crystal & symmetry & system & functional & remark & result \\
\hline
single Ru atom on suspended monolayer h-BN with a six-atom nanopore (one ring missing), 6 rim atoms each saturated by one H & - & - & HSE06+rVV10 on r2SCAN+rVV10 geometries & the same calculation in r2SCAN+rVV10 missed its lab check; a lower site may be missing; the atom pulls one of the sheet's from its place; a lower state that displaces an atom of the sheet isn't counted & binding energy (at its deepest site, against the free atom, positive if bound) 1.40 eV; energy relative to an adatom on the pristine sheet (at its deepest site) -0.60 eV \\
one cobalt atom on an unsupported 1T-ZrS2 monolayer with two sulfur vacancies, one on each side, at the closest possible distance & - & - & r2SCAN+rVV10 & this method missed its lab check; the empty opening is metastable & binding energy (at its deepest site, against the free atom, positive if bound) 4.56 eV; energy relative to the free atom (at the transition state for passing through) -2.88 eV; energy relative to bulk Co (at its deepest site) 0.34 eV; energy relative to bulk Co (at the transition state for passing through) 2.01 eV; energy relative to an adatom on the pristine sheet (at its deepest site) -0.76 eV; energy relative to an adatom on the pristine sheet (at the transition state for passing through) 0.92 eV \\
In adatom on free-standing monovacancy graphene (one C atom missing) & - & - & r2SCAN+rVV10 & this method missed its lab check & binding energy (at its deepest site, against the free atom, positive if bound) 2.61 eV; energy relative to the free atom (at the transition state for passing through) 1.39 eV; energy relative to bulk In (at its deepest site) 0.03 eV; energy relative to bulk In (at the transition state for passing through) 4.03 eV; energy relative to an adatom on the pristine sheet (at its deepest site) -1.67 eV; energy relative to an adatom on the pristine sheet (at the transition state for passing through) 2.33 eV \\
single Re atom on freestanding graphene containing a 21.8° tilt grain boundary composed of 5-7 rings & - & - & RPBE on r2SCAN+rVV10 geometries & the same calculation in r2SCAN+rVV10 missed its lab check; a second code binds it more weakly & binding energy (at its deepest site, against the free atom, positive if bound) -0.11 eV; energy relative to the free atom (at the transition state for passing through) 2.56 eV \\
single Cs atom on freestanding pristine graphene & - & - & RPBE on r2SCAN+rVV10 geometries & the same calculation in r2SCAN+rVV10 missed its lab check & binding energy (at its deepest site, against the free atom, positive if bound) 1.10 eV; energy relative to the free atom (at the transition state for passing through) 17.00 eV \\
copper & Fm-3m & Ru_Cu–P_Cu defect pair, supercell with 108 lattice sites & r²SCAN & this method missed its lab check on indium's pairs in Cu and Ag & binding energy (of the most stable configuration found, positive if they attract) 0.374 eV \\
single Ti atom on free-standing ML 1H-NbS2 with one empty S column & - & - & RPBE on rev-vdW-DF2 geometries & the same calculation in r2SCAN+rVV10 missed its lab check; a lower state that displaces an atom of the sheet isn't counted & binding energy (at its deepest site, against the free atom, positive if bound) 5.55 eV; energy relative to an adatom on the pristine sheet (at its deepest site) 0.71 eV \\
single Ca atom on free-standing ML 1H-NbS2 with one empty S column & - & - & RPBE on rev-vdW-DF2 geometries & the same calculation in r2SCAN+rVV10 missed its lab check; a lower state that displaces an atom of the sheet isn't counted & binding energy (at its deepest site, against the free atom, positive if bound) 3.98 eV; energy relative to an adatom on the pristine sheet (at its deepest site) 0.56 eV \\